First-principles data

Calculations on the reaction [C6H4N3]* + Mo(CO)6 → [C6H4N3]Mo(CO)5* + CO at a full inhibitor layer of benzotriazole (bound by benzotriazole + OH* → C6H4N3* + H2O; 2.1 per nm²), less one molecule per cell, on a-SiO2 slab with 4.1 surface OH per nm² (at a gas pressure of 10 Pa, in a 1.45 nm² simulation cell) with transition-state theory on rev-vdW-DF2//r2SCAN+rVV10 (remark: not checked against measurements; from a constrained structure, not a true saddle; one patch of a glass that a learned potential made; the reference layer relaxed to a lower form; the slab has a lower form; with estimated vibrations) yield a log10(k/s⁻¹) from the adsorbed state at 250 °C of -1.1.